Calculated properties

## Be2Zn3S3Se2 (space group R3m, #160), neutral S vacancy (VS) (next to 3 Be and 1 Zn), pure-element reservoirs, 40-atom supercell
PET-OMat-S (machine-learned potential) results
defect formation energy: 4.21 eV

## V2MnBr6 (space group C2/m), neutral Mn-on-V antisite, 27-atom cell
rVV10 results
remark: not the ground state
calculated widest gap near the Fermi level: 0.332 eV
calculated gap between filled and empty levels: 0.332 eV

## WMo2Cr (110) surface (space group F-43m, #216), slab thickness = 4.3 Å
DFT-r2SCAN results
remark: doubtful
surface energy: 2.98 J/m2

## perovskite CdSnO3, Tl substituting for Cd (TlCd), 1 out of 8
SevenNet-l3i5+D3(BJ) (machine-learned potential) results
substitution energy: 1.28 eV

## Pu2ZnGa3 (space group R-3m, #166)
DFT-PBEsol results
density: 11.60 g/cm³
mean distance to the nearest neighbour: 2.740 Å
lattice constant a: 5.466 Å
lattice constant c: 12.67 Å
mean distance from Zn to its 6 nearest neighbours: 2.635 Å
mean distance from Ga to its 6 nearest neighbours: 2.700 Å

## K2Rb3AuO2Te (space group Pmm2, #25)
DFT-PBEsol results
remark: doubtful
hole mass (harmonic mean over directions): 1.835 m_e

## RuOsSe4 (space group P2/m, #10), neutral Ru vacancy (VRu), pure-element reservoirs, 24-atom supercell
MS2 results
remark: doubtful: it includes the strain energy of another functional's geometry
defect formation energy: 2.28 eV

## MgTiF6 (space group R-3, #148), Sb substituting for Ti (SbTi), 1 out of 4
DFT-HSE06 results
calculated widest gap near the Fermi level: 4.394 eV
calculated gap between filled and empty levels: 1.633 eV
net spin moment of the cell: 1 μB
largest spin moment on one atom: 0.252 μB

## rock-salt ZrN (space group Fm-3m)
DFT-r2SCAN results
reflectance at 589 nm: 94.56 %
refractive index at 589 nm: 0.169
extinction coefficient at 589 nm: 3.322
refractive index at 193 nm: 2.592
extinction coefficient at 193 nm: 1.432

## Cu3V2O8 (space group P21/c), P substituting for O (site 2 of 4), 1 in 16
BLYP results
remark: not the ground state
net spin moment of the cell: 1.001 μB
largest spin moment on one atom: 0.376 μB

## ZrTiNb2N4 (space group P3m1, #156), neutral N vacancy (VN) (next to 3 Nb and 3 Zr), pure-element reservoirs, 32-atom supercell
TM results
remark: doubtful: it includes the strain energy of another functional's geometry
defect formation energy: 3.25 eV

## Ta3Cr (space group P4/mmm, #123), neutral Ta vacancy (VTa) (13-fold site), chromium-rich, 32 atoms/cell
PET-OMat-S (machine-learned potential) results
defect formation energy: 3.39 eV

## InAl2Ga3Se5S (space group Cm, #8)
PET-OMAD-S+D3(BJ) (machine-learned potential) results
volume: 23.3 Å³/atom

## hcp Ni, Pt on a lattice site (PtNi), 1 out of 36
DFT-PBEsol results
substitution energy: -0.09 eV

## Ba3Ag3AlCd2Ge6 (space group F222, #22)
DFT-r2SCAN results
energy of formation: -0.41 eV/atom

## BaUSi2O8 (space group Cmcm, #63), neutral O vacancy (VO) (site 2 of 5), 24-atom supercell
DFT-HSE06 results
remark: doubtful: differences from other cells or methods may come from unequal k-meshes, smearings or other settings
largest spin moment on one atom: 1.280 μB

## Al2Fe25 (space group R-3m, #166), large pair separation
DFT-HSE06 results
density of states within about 0.4 eV of the Fermi level: 0.488 states/eV per atom
spin polarisation near the Fermi level: -52.25 %
net spin moment of the cell: 74.86 μB
largest spin moment on one atom: 3.175 μB

## Hf2TiSe2Te4, As substituting for Te (next to 3 Hf) in a sheet, 1 in 12
v2-sregTM results
density of states within about 0.4 eV of the Fermi level: 0.222 states/eV per atom

## B2 RhAl (space group Pm-3m), Nb substituting for Al, 1 in 16
r2SCAN+D3(BJ)-ATM results
substitution energy: 2.33 eV

## SnGeSe2 (space group P21/m), sheet, 1 layer
rVV10 results
energy of formation: -0.21 eV/atom

## IrAl2 (space group P31m, #157), Zn substituting for Al (ZnAl) (13-fold site), 1 out of 36
DFT-PBEsol results
density of states within about 0.4 eV of the Fermi level: 0.269 states/eV per atom

## Bi2InS4Cl (space group C2/m), Si substituting for Bi, 1 in 6
DFT (LDA) results
net spin moment of the cell: 1 μB
largest spin moment on one atom: 0.617 μB

## Al (space group P4132, #213), Zn on a lattice site (ZnAl) (site 1 of 2), 1 out of 40
r2SCAN-L results
remark: doubtful
density of states within about 0.4 eV of the Fermi level: 0.389 states/eV per atom

## Ag2MnGeS4 (space group I-4), neutral Mn vacancy, 32-atom cell
DFT-HSE06 results
calculated widest gap near the Fermi level: 2.024 eV
calculated gap between filled and empty levels: 0.000 eV
net spin moment of the cell: 3 μB
largest spin moment on one atom: 4.461 μB